{"compound": "orthorhombic ScCr6Ge6", "space_group": "Amm2", "method": "DFT-r2SCAN", "average Sc Bader charge [e]": 1.57, "average Cr Bader charge [e]": 0.49, "average Ge Bader charge [e]": -0.75}
{"compound": "hexagonal Sr2Mg6Zn3", "space_group": "P-62m", "method": "DFT-r2SCAN", "average Sr Bader charge [e]": 1.33, "average Mg Bader charge [e]": 0.76, "average Zn Bader charge [e]": -2.41}
{"compound": "monoclinic NaH2PO4", "space_group": "P2_1/c", "method": "DFT-r2SCAN", "average Na Bader charge [e]": 0.91, "average H Bader charge [e]": 0.66, "average P Bader charge [e]": 3.87, "average O Bader charge [e]": -1.53}
{"compound": "BaSn3S6", "space_group": "P21/m", "method": "r²SCAN+rVV10", "average Ba Bader charge [e]": 1.47, "average Sn Bader charge [e]": 1.48, "average S Bader charge [e]": -0.98}
{"compound": "orthorhombic Zr3Pd3ZnIn2", "space_group": "Amm2", "method": "DFT-r2SCAN", "average Zr Bader charge [e]": 1.60, "average Pd Bader charge [e]": -1.43, "average Zn Bader charge [e]": -0.21, "average In Bader charge [e]": -0.15}
{"compound": "hexagonal La3AuGa3Ge2", "space_group": "P-62m", "method": "DFT-r2SCAN", "average La Bader charge [e]": 1.40, "average Au Bader charge [e]": -1.24, "average Ga Bader charge [e]": -0.15, "average Ge Bader charge [e]": -1.26}
{"compound": "orthorhombic La6Zn5In", "space_group": "Cmmm", "method": "DFT-r2SCAN", "average La Bader charge [e]": 1.12, "average Zn Bader charge [e]": -1.09, "average In Bader charge [e]": -1.26}
{"compound": "cubic Ca3AlO", "space_group": "Pm-3m", "method": "DFT-r2SCAN", "average Ca Bader charge [e]": 1.33, "average Al Bader charge [e]": -2.40, "average O Bader charge [e]": -1.57}
{"compound": "monoclinic C10H16I2N2O2", "space_group": "P2_1/c", "method": "r²SCAN+rVV10", "average C Bader charge [e]": 0.04, "average H Bader charge [e]": 0.37, "average O Bader charge [e]": -1.23, "average N Bader charge [e]": -1.21, "average I Bader charge [e]": -0.70}
{"compound": "K4TeO5", "space_group": "I4", "method": "DFT-r2SCAN", "average K Bader charge [e]": 0.84, "average Te Bader charge [e]": 3.16, "average O Bader charge [e]": -1.30}
{"compound": "ZnFe3(P2O7)2", "space_group": "P21/c", "method": "r²SCAN+U", "average Zn Bader charge [e]": 1.47, "average Fe Bader charge [e]": 1.54, "average P Bader charge [e]": 3.88, "average O Bader charge [e]": -1.54}
{"compound": "orthorhombic Ra2ZnBi2", "space_group": "Ibam", "method": "r²SCAN+rVV10", "average Ra Bader charge [e]": 1.30, "average Zn Bader charge [e]": 0.10, "average Bi Bader charge [e]": -1.35}
{"compound": "rhombohedral Na4BiIn3S8", "space_group": "R-3m", "method": "DFT-r2SCAN", "average Na Bader charge [e]": 0.86, "average Bi Bader charge [e]": 1.40, "average In Bader charge [e]": 1.45, "average S Bader charge [e]": -1.15}
{"compound": "rhombohedral Y3Pd8Au", "space_group": "R3m", "method": "DFT-r2SCAN", "average Y Bader charge [e]": 1.77, "average Pd Bader charge [e]": -0.59, "average Au Bader charge [e]": -0.62}
{"compound": "CaCrTi(PO4)3", "space_group": "R3c", "method": "r²SCAN+U", "average Ca Bader charge [e]": 1.69, "average Cr Bader charge [e]": 2.03, "average Ti Bader charge [e]": 2.50, "average P Bader charge [e]": 3.91, "average O Bader charge [e]": -1.50}
{"compound": "orthorhombic MnHfSe3", "space_group": "Ama2", "method": "r²SCAN+rVV10", "average Mn Bader charge [e]": 1.15, "average Hf Bader charge [e]": 2.05, "average Se Bader charge [e]": -1.06}
{"compound": "monoclinic Cs6Cl5F", "space_group": "C2/m", "method": "r²SCAN+rVV10", "average Cs Bader charge [e]": 0.86, "average Cl Bader charge [e]": -0.85, "average F Bader charge [e]": -0.89}
{"compound": "monoclinic Cu10Al7", "space_group": "C2/m", "method": "DFT-r2SCAN", "average Cu Bader charge [e]": -1.08, "average Al Bader charge [e]": 1.54}
{"compound": "SrRh2SnSb", "space_group": "P4/nmm", "method": "DFT-r2SCAN", "average Sr Bader charge [e]": 1.41, "average Rh Bader charge [e]": -0.84, "average Sn Bader charge [e]": 0.27, "average Sb Bader charge [e]": 0.01}
{"compound": "trigonal TiTaTe4", "space_group": "P-3m1", "method": "r²SCAN+rVV10", "average Ti Bader charge [e]": 1.47, "average Ta Bader charge [e]": 1.32, "average Te Bader charge [e]": -0.70}
{"compound": "triclinic C20H18F4N2NiO6", "space_group": "P-1", "method": "r²SCAN+rVV10", "average N Bader charge [e]": -1.32, "average H Bader charge [e]": 0.14, "average Ni Bader charge [e]": 1.32, "average C Bader charge [e]": 0.45, "average O Bader charge [e]": -1.22, "average F Bader charge [e]": -0.68}
{"compound": "C11H11N5O7", "space_group": "P-1", "method": "r²SCAN+rVV10", "average C Bader charge [e]": 0.41, "average H Bader charge [e]": 0.13, "average O Bader charge [e]": -0.60, "average N Bader charge [e]": -0.34}
{"compound": "hexagonal Sc3Mg3Pd2Au", "space_group": "P-62m", "method": "DFT-r2SCAN", "average Sc Bader charge [e]": 1.53, "average Mg Bader charge [e]": 1.44, "average Pd Bader charge [e]": -2.83, "average Au Bader charge [e]": -3.27}
{"compound": "hexagonal Pt2Ga", "space_group": "P6_3/mmc", "method": "DFT-r2SCAN", "average Pt Bader charge [e]": -0.48, "average Ga Bader charge [e]": 0.96}
{"compound": "Ti5Mn24", "space_group": "I-43m", "method": "DFT-r2SCAN", "average Ti Bader charge [e]": 1.19, "average Mn Bader charge [e]": -0.25}
{"compound": "tetragonal Zr4TiRu5", "space_group": "P4/mmm", "method": "DFT-r2SCAN", "average Zr Bader charge [e]": 1.54, "average Ti Bader charge [e]": 1.45, "average Ru Bader charge [e]": -1.52}
{"compound": "monoclinic Yb4O4Se3", "space_group": "C2/m", "method": "DFT-r2SCAN", "average Yb Bader charge [e]": 2.01, "average O Bader charge [e]": -1.40, "average Se Bader charge [e]": -0.81}
{"compound": "tetragonal MgGa2Al", "space_group": "P4/mmm", "method": "DFT-r2SCAN", "average Mg Bader charge [e]": 1.58, "average Ga Bader charge [e]": -0.88, "average Al Bader charge [e]": 0.19}
{"compound": "cubic Hg2Zn2OF6", "space_group": "Fd-3m", "method": "DFT-r2SCAN", "average Hg Bader charge [e]": 1.22, "average Zn Bader charge [e]": 1.52, "average O Bader charge [e]": -0.93, "average F Bader charge [e]": -0.76}
{"compound": "cubic PrTl", "space_group": "Pm-3m", "method": "DFT-r2SCAN", "average Pr Bader charge [e]": 1.22, "average Tl Bader charge [e]": -1.22}
{"compound": "orthorhombic NaLi3Ge2", "space_group": "Pnma", "method": "DFT-r2SCAN", "average Na Bader charge [e]": 0.79, "average Li Bader charge [e]": 0.85, "average Ge Bader charge [e]": -1.67}
{"compound": "tetragonal Nb2CrRu", "space_group": "P4/mmm", "method": "DFT-r2SCAN", "average Nb Bader charge [e]": 0.77, "average Cr Bader charge [e]": -0.30, "average Ru Bader charge [e]": -1.23}